{"compound": "CuIn3", "space_group": "P21/m", "system": "(010) surface, 7.9 Å film", "method": "BEEF-vdW", "remark": "doubtful", "DOS near EF (about ±0.2 eV) [states/eV per atom]": 0.458}
{"compound": "K6O2Se", "space_group": "P-31m", "method": "MACE-MPA-0 (machine-learned potential)", "G_VRH [GPa]": 4.66, "Young's modulus (Voigt–Reuss–Hill average) [GPa]": 12.54, "elastic tensor component C11 [GPa]": 22.49, "elastic tensor component C12 [GPa]": 12.48, "elastic tensor component C13 [GPa]": 7.86, "elastic tensor component C33 [GPa]": 22.18}